Calculations on the exit-channel complex of the gas-phase B(CH3)3 + NH2 → B(CH2)(CH3)2 + NH3 abstraction (spin-1/2 state) with ωB97X-D3(BJ) yield an entropy relative to the separated reactants at 298 K and 1 bar of -152.0 J/(mol K), a B–N distance for the extra bond between the two reactants of 1.72 angstrom, a B–N Mayer BO (additional inter-reactant bond) of 0.64, a Hirshfeld charge of the first reactant fragment of -0.22 e and a net unpaired spin population on the atoms from the first reactant of 0.95.
Calculations on the product complex of the gas-phase ligand exchange WOF4 + In(CH3)3 → WO(CH3)F3 + In(CH3)2F (singlet) with ωB97X-D3(BJ) (ωB97X-V for some structures) yield an entropy relative to the separated reactants at 298 K and 1 bar of -175.3 J/(mol K).
With ωB97X-D3(BJ), we obtain for an intermediate formed when Co(CH2CHCH2)(CO)3 undergoes gas-phase ligand exchange with Al(CH3)3 to yield Co(CH3)(CO)3 and Al(CH2CHCH2)(CH3)2 (singlet state, after bond formation but before bond cleavage) an entropy relative to the separated reactants at 298 K and 1 bar of -188.6 J/(mol K) and a Hirshfeld charge of the first reactant fragment of 0.15 e.
With ωB97X-D3(BJ), we obtain for the reactant complex of the gas-phase abstraction Al(CH3CH(CH3)O)(CH3)2 + Cl → Al(CH3CH(CH2)O)(CH3)2 + HCl (spin-1/2 state) an entropy relative to the separated reactants at 298 K and 1 bar of -117.5 J/(mol K), an Al–Cl distance for the extra bond between the two reactants of 2.13 angstrom, an Al–Cl Mayer BO (additional inter-reactant bond) of 1.10, a Hirshfeld charge of the first reactant fragment of 0.25 e and a net unpaired spin population on the atoms from the first reactant of 0.97.
With ωB97X-D3(BJ), we obtain for the complex of Ta(CH3O)5 with atomic fluorine that precedes the gas-phase abstraction yielding Ta(CH3O)4(HCHO) and HF (spin-1/2 state) an entropy relative to the separated reactants at 298 K and 1 bar of -131.9 J/(mol K), a Ta–F distance for the extra bond between the two reactants of 1.96 angstrom, a Ta–F Mayer BO (additional inter-reactant bond) of 0.83, a Hirshfeld charge of the first reactant fragment of 0.27 e and a net unpaired spin population on the atoms from the first reactant of 1.00.
With ωB97X-D3(BJ) (ωB97X-V for some structures), we obtain for an intermediate of the gas-phase ligand exchange MoHCl4 + BH3 → MoH2Cl3 + BH2Cl (doublet, with both the old and the new bonds, off the path) an entropy relative to the separated reactants at 298 K and 1 bar of -157.6 J/(mol K).
Calculations on the reactant complex of the gas-phase protolysis MoO2(acac)2 + CH3OH → MoO2(CH3O)(acac) + Hacac (singlet; Hacac: acetylacetone (enol), acac: acetylacetonate) with ωB97X-D3(BJ) yield an entropy relative to the separated reactants at 298 K and 1 bar of -149.8 J/(mol K) and a Hirshfeld charge of the first reactant fragment of 0.07 e.
With ωB97X-D3(BJ), we obtain for the reactant complex of the gas-phase oxidative addition Ru(CH2CHCH2)2 + CH3OH → RuH(CH2CHCH2)2(CH3O) (singlet) an entropy relative to the separated reactants at 298 K and 1 bar of -163.5 J/(mol K) and a Hirshfeld charge of the first reactant fragment of -0.17 e.
Calculations on the exit-channel complex of the gas-phase MoOCl3 + SiCl3 → MoOCl2 + SiCl4 abstraction (on the triplet surface) with ωB97X-D3(BJ) yield an entropy relative to the separated reactants at 298 K and 1 bar of -173.5 J/(mol K), a Hirshfeld charge of the first reactant fragment of -0.22 e and a net unpaired spin population on the atoms from the first reactant of 1.97.
Calculations on the product complex of the gas-phase ligand exchange MoO2(acac)2 + Zn(C2H5)2 → MoO2(C2H5)(acac) + Zn(C2H5)(acac) (singlet; acac: acetylacetonate) with ωB97X-D3(BJ) yield an entropy relative to the separated reactants at 298 K and 1 bar of -204.8 J/(mol K), an O–Zn distance for the extra bond between the two reactants of 2.11 angstrom, an O–Zn Mayer BO (additional inter-reactant bond) of 0.28 and a Hirshfeld charge of the first reactant fragment of -0.06 e.
With ωB97X-D3(BJ), we obtain for the product complex for the gas-phase protonolysis reaction Pt(CH2CHCH2)2 + HBr → Pt(CH2CHCH2)Br + CH3CHCH2 (multiplicity = 1) an entropy relative to the separated reactants at 298 K and 1 bar of -126.1 J/(mol K) and a Hirshfeld charge of the first reactant fragment of 0.30 e.
Calculations on the reactant complex of the gas-phase abstraction Ir(EtCp)(CO)2 + NH2 → Ir(cyclo[C(CH2CH2)CHCHCHCH])(CO)2 + NH3 (spin-1/2 state) with ωB97X-D3(BJ) yield an entropy relative to the separated reactants at 298 K and 1 bar of -116.5 J/(mol K), a Hirshfeld charge of the first reactant fragment of 0.03 e and a net unpaired spin population on the atoms from the first reactant of 0.01.